First-principles data

Compound; Case; Theory; Remark; 0 K thermochemical threshold energy [eV]
the gas-phase ion-pair formation e⁻ + Ru(C2H4)(CO)3 → Ru(CO)3⁻ + C2H4⁺ + e⁻; -; ωB97M-V//ωB97X-D3(BJ); not checked against measurements; 10.09
gas-phase dissociative ionization e⁻ + ZrCl(OEt) → Zr(OEt)⁺ + Cl + 2 e⁻; -; CCSD(T)//ωB97X-D3(BJ); "not checked against measurements; a ground state's spin is unsure"; 11.04
gas-phase dissociative ionization e⁻ + GaMe2(CH2tBu) → GaMe2 + CH2tBu⁺ (rearranged) + 2 e⁻; -; B2GP-PLYP-D3(BJ)//ωB97X-D3(BJ); not checked against measurements; 9.56
the gas-phase dissociative electron attachment e⁻ + SnF(OH)3 → SnF(OH)2 + OH⁻; -; PBE0-D3(BJ)//ωB97X-D3(BJ); not checked against measurements; 1.96
electron-impact dissociative attachment of PHCl gas forming PCl and H⁻; -; ωB97M-V//ωB97X-D3(BJ); not checked against measurements; 2.32
I⁻ + Fe(CO)3⁺ ion-pair channel of gas-phase FeI(CO)3 under electron impact; -; ωB97M-V//ωB97X-D3(BJ); "not checked against measurements; far from the other functionals; a ground state's spin is unsure"; 6.19
the gas-phase dissociative electron attachment e⁻ + SiCl(SH) → SiCl + SH⁻; -; ωB97M-V//ωB97X-D3(BJ); not checked against measurements; 1.44
dissociative ionization of gas-phase SiFI3 by electron impact to give SiFI2⁺ + I + 2e⁻; -; CCSD(T)//ωB97X-D3(BJ); not checked against measurements; 10.45
the gas-phase dissociative electron attachment e⁻ + Ni(OH)(acac) → Ni(OH)⁻ + acac; acac: acetylacetonato; ωB97M-V//ωB97X-D3(BJ); "not checked against measurements; a ground state's spin is unsure"; 3.15
F⁻ + PtF2⁺ ion-pair channel of gas-phase PtF3 under electron impact; -; PBE0-D3(BJ)//ωB97X-D3(BJ); not checked against measurements; 10.34
Br atom elimination from MoBr5 upon gas-phase electron capture to leave the MoBr4⁻ anion; -; CCSD(T)//ωB97X-D3(BJ); "not checked against measurements; a large triples correction"; -1.66
the gas-phase dissociative ionization e⁻ + IrH → Ir⁺ + H + 2 e⁻; -; ωB97M-V//ωB97X-D3(BJ); "not checked against measurements; includes a large, rough spin-orbit shift; a ground state's spin is unsure"; 11.89